[SevenNet-0 (machine-learned potential)] MgPt4Sn (F-43m): incompressibility = 161 GPa
[revPBE+D3] MgF2 (Pbcn): incompressibility = 88 GPa [experimental value: bulk modulus 69 GPa (α-PbO2 type)]
[PBE+D3(BJ)] niobium pentafluoride (NbF5) (I4/m): incompressibility = 20 GPa
[DFT (PBEsol)] Y2Sc5AlN8 (P4/mmm): incompressibility = 199 GPa